| crystal | space group | system | functional | result |
|---|---|---|---|---|
| alpha-quartz silicon dioxide | P3221 | point defect Hg(Si), charge -2, atom: O with 1 Si at 1.56 Å and 1 Hg at 2.25 Å, 2.2 Å from the defect | r²SCAN | O Bader charge q (ground state) -1.48 e; Δq_Bader(O) relative to the pristine bulk 0.14 e |
| alpha-aluminium oxide | R-3c | (C(O)–H(i)) defect complex, in the q = +1 charge state | r²SCAN | Q_O (Bader, single atom at r = 1.8 Å from the defect centre) -1.37 e; 2-atom average of the Al net atomic charge (Bader) at 1.9 Å from the defect center 2.48 e; 2-atom average of the O net atomic charge (Bader) at 2.3 Å from the defect center -1.67 e; Q_Al (Bader, single atom at r = 2.4 Å from the defect centre) 2.49 e; Q_O (Bader, single atom at r = 2.5 Å from the defect centre) -1.67 e; Q_Al (Bader, single atom at r = 2.7 Å from the defect centre) 2.50 e |